Simulation summary

1. Al$_{7}$Ca$_{4}$Cr$_{2}$O$_{24}$SiY$_{2}$ [P1, No. 1]: r2SCAN+U ΔH$_{f}$ -3.24 eV per atom
2. La4Cu2F [I4/mmm]: r2SCAN ΔH$_{f}$ -0.83 eV per atom
3. C$_{2}$CuK$_{2}$O$_{6}$ [Fdd2, No. 43]: r2SCAN+U ΔH$_{f}$ -1.70 eV per atom
4. HfN$_{5}$Sc$_{4}$ [R-3m, No. 166]: r2SCAN ΔH$_{f}$ -2.17 eV per atom
5. RuZn$_{6}$ [Fm-3m, No. 225]: r2SCAN ΔH$_{f}$ -0.16 eV per atom
6. In$_{3}$MoO$_{7}$ [P2$_{1}$, No. 4]: r2SCAN+U ΔH$_{f}$ -1.88 eV per atom
7. Bi$_{12}$O$_{20}$Ru [I23, No. 197]: r2SCAN ΔH$_{f}$ -1.23 eV per atom
8. In5Bi3 [I4/mcm]: PBEsol ΔH$_{f}$ 0.02 eV per atom
9. GeNi$_{6}$O$_{8}$ [Fm-3m, No. 225]: r2SCAN+U ΔH$_{f}$ -1.39 eV per atom
10. AsCsF$_{4}$O [P2$_{1}$/c, No. 14]: r2SCAN+rVV10 ΔH$_{f}$ -2.50 eV per atom
11. Ge$_{2}$Li$_{4}$Y [P4$_{2}$/mnm, No. 136]: r2SCAN ΔH$_{f}$ -0.53 eV per atom
12. BaP8 [P-1]: r2SCAN ΔH$_{f}$ -0.41 eV per atom
13. FeB-type hafnium monoboride: r2SCAN ΔH$_{f}$ -0.80 eV per atom [lab value: HfB (phase not stated): formation enthalpy = -47 kcal/mol (298 K)]
14. Fe7Ti3O15 [P-1]: r2SCAN+U ΔH$_{f}$ -2.23 eV per atom
15. MoNZr [P-62m, No. 189]: r2SCAN ΔH$_{f}$ -0.33 eV per atom
16. LaTe$_{2}$Tl [R-3m, No. 166]: r2SCAN+rVV10 ΔH$_{f}$ -1.32 eV per atom
17. SSe$_{3}$Sn$_{3}$ [P2$_{1}$/m, No. 11]: r2SCAN+rVV10 ΔH$_{f}$ -0.45 eV per atom
18. Ta3SiN [Cmcm]: r2SCAN ΔH$_{f}$ -0.84 eV per atom
19. Bi$_{2}$ClLuO$_{4}$ [P4/mmm, No. 123]: rev-vdW-DF2 ΔH$_{f}$ -2.16 eV per atom
20. Ni$_{4}$O$_{5}$Zn [C2/m, No. 12]: r2SCAN ΔH$_{f}$ -1.23 eV per atom
21. Al$_{3}$ReY$_{2}$ [P6$_{3}$/mmc, No. 194]: r2SCAN ΔH$_{f}$ -0.51 eV per atom
22. chalcopyrite MgP$_{2}$Sn: HSE06 ΔH$_{f}$ -0.39 eV per atom
23. B$_{5}$O$_{12}$Tm$_{3}$ [Pmna, No. 53]: PBEsol ΔH$_{f}$ -3.07 eV per atom
24. CoRu$_{5}$Sc$_{6}$ [Immm, No. 71]: r2SCAN ΔH$_{f}$ -0.52 eV per atom
25. FeIr7 [Fm-3m]: r2SCAN ΔH$_{f}$ -0.07 eV per atom
26. Cu3In3SiSe8 [P-4]: HSE06 ΔH$_{f}$ -0.57 eV per atom
27. HfPTa$_{2}$ [I-4, No. 82]: r2SCAN ΔH$_{f}$ -0.73 eV per atom
28. aluminate sodalite Al$_{6}$Ca$_{4}$O$_{12}$Te: r2SCAN ΔH$_{f}$ -3.21 eV per atom
29. Ta2Si [Pnma]: r2SCAN ΔH$_{f}$ -0.58 eV per atom [lab value: Ta2Si (I4/mcm): formation enthalpy = -125.6 kJ/mol (298 K)]
30. ScMnSi [P-62m]: r2SCAN ΔH$_{f}$ -0.67 eV per atom
31. Y3CBi [Pm-3m]: r2SCAN ΔH$_{f}$ -0.68 eV per atom
32. SrPt5 [P6/mmm]: r2SCAN+rVV10 ΔH$_{f}$ -0.57 eV per atom